Calculated properties

compound & space group & system & theory & ⟨dNN⟩ [Å] & avg. NN distance at the Si site (4 neighbors) [Å] \\
\hline
HfZr2SiO8 & Amm2 & on the lattice of HfZr2GeO8 & r2SCAN & 1.931 & 1.829 \\